r²SCAN ΔSCF gives a Ta atom (bonded to 5 N at 2.08 to 2.75 Å and 1 Cl at 2.48 Å; bonded to the added Cl; in the electrode's outer plane) at Cl on O's site (2.2 Å into the monoclinic HfO2(001) from the electrode's outer plane) in a stack of (001)-oriented monoclinic HfO₂ between (001)-oriented TaN electrodes (remark: atoms' shifts narrowly missed their lab check; one small model of the interface; the stack has a lower, rebuilt form) a Ta 4f binding energy relative to gas-phase TaF₅ (solid referenced to the Fermi level, gas to the vacuum level) of -11.69 eV and a Ta 4f binding energy shift with respect to the average peak position within the electrode without the defect of 0.25 eV.
PBEsol ΔSCF on r²SCAN geometries predicts that a Ta atom (bonded to 1 O at 2.15 Å and 5 N at 2.23 to 2.82 Å; in the electrode's outer plane) in a stack of TaN(001)/a-Al₂O₃/TaN(001) stack (remark: atoms' shifts narrowly missed their lab check; one small model of the interface; the stack has a lower, rebuilt form) has a Ta 4f binding energy relative to gas-phase TaF₅ (solid referenced to the Fermi level, gas to the vacuum level) of -11.35 eV, an E_B(Ta 4f) − mean E_B(Ta 4f, electrode interior) of -0.01 eV, a Ta 4f core-level shift in the initial-state approximation, referenced to the mean line inside the electrode of -0.05 eV and a final-state contribution to the Ta 4f core-level shift relative to the mean line inside the electrode of 0.04 eV.